With QSGW, we obtain for H2TeNF5 (P2_1, No. 4) (P = 1.5 GPa) a calculated band gap of 7.4 eV.
Calculations on YGeTaO6 (P312, No. 149) (biaxially strained by -3% in the (0001) plane) with DD-r2SCANH yield a calculated band gap of 6.5 eV.